Ca2La2NiO6(O2) [P2_1/c] was studied in HSEsol, where its formation energy per atom equals -2.6 eV/atom.

Within r2SCAN+rVV10, GaSi3Sb [Cc] is found to have a formation energy per atom of 0.0 eV/atom.

V5Ge3 [P63/mcm] was studied in DFT-r2SCAN, where its formation energy per atom equals -0.4 eV/atom. As measured, V5Ge3 (tetragonal, I4/mcm) has a formation enthalpy of -331.8 kJ/mol (298 K).

Within r2SCAN+rVV10, PtSiS [Pbca] is found to have a formation energy per atom of -0.8 eV/atom.